Computed values

formula & space group & case & functional & work function [eV] \\
\hline
YPt2Ge (11-20) & P63/mmc & 10.8 Å thick film & r²SCAN+SOC & 4.0 \\
LaSc5Zn4 & - & (101) film, about 10 Å thick (on the ordered crystal's own axes), with Zr for the outermost Sc & HSE06 & 3.7 \\
Ti4MoC4 (100) & I4/m & 6.8 Å thick film & HSE06 & 3.8 \\
Ti3V & - & (110)-oriented slab, thickness ≈ 11 Å, Hf substituted for the outermost Ti & r2SCAN & 3.1 \\
Ca2BiS (11-20) & R-3m & 6.0 Å thick film & HSE06 & 2.3 \\
Rh4Co & C2/m & (001) surface, 16.8 Å film & LDA & 5.0 \\
Sc2TiB6 (10-10) & P6/mmm & 13.9 Å thick film & HSE06 & 3.6 \\
Ba3Pb5 & Cmcm & (100) surface, 11.1 Å film & r2SCAN & 2.4 \\
Co2AuCu3Sn6 (11-20) & P312 & 7.0 Å thick film & r2SCAN & 4.3 \\
VTlF2 & R-3m & (11-20) surface, 4.9 Å film & r2SCAN & 3.2 \\
UGe3 & Pm-3m & (111) surface, 4.8 Å film & PBEsol+SOC & 4.1 \\
CoPtSe4 & - & neutral Vac_Co in a sheet, simulation box of 36 atoms & r2SCAN & 5.6 \\